Calculated properties

crystal & system & functional & remark & mean length of the stretching bonds [Å] \\
\hline
hydroxylated α-cristobalite SiO2(101) (single silanols, 4.9 OH/nm²) & band of the O-H stretch of OH bonded to Hf (one mode per cell) at the reacting site after the step Hf-O-H* + AlMe3 → Hf-O-AlMe2* + CH4 (earlier: HfCl4 binds at O-H and loses Cl as HCl, then H2O replaces the grafted group's Cl with OH, releasing HCl (three times)), simulation cell of 1.6 nm² & rev-vdW-DF2 & the product may have lower forms & 0.968 \\